Calculated properties

When a normal Si–Si bond carrying 2 additional Cl atoms close to the interface of Si(001) with nitrided SiO2 (in the silicon, 1.2 Å away from interface 1) is calculated with hybrid DFT (HSE06) (remark: one site in one model; the defect moves or rebonds away from this site; not checked against measurements), the binding energy of 2 Cl relative to free atoms (positive = bound), in charge state 0 before and after is 3.26 eV, the energy to remove 2 Cl atoms to the free-atom limit, Fermi level at the top of the Si valence band is 3.26 eV and the dissociation energy into 2 free Cl atoms, Fermi level at midgap of Si is 3.26 eV.